DFT results

When the (010) surface of GeSi2N4 in P21/m (7.4 Å film) is calculated with r2SCAN+D3(BJ), the ionization energy is 6.1 eV.